First-principles data

| formula | symmetry | system | method | remark | transition level above valence band (-1/-2) [eV] | transition level below conduction band (-1/-2) [eV] |
|---|---|---|---|---|---|---|
| 4H-silicon carbide | P6₃mc | V_Si-Ti_Si, first defect on the hexagonal (h) and second on the cubic (k) Si site, net magnetic moment 3 μB when the charge is -1 and 2 μB when it is -2 | r2SCAN | the same atoms are lower as another defect; the spin is unsure; this method missed its lab check | 1.76 | 0.85 |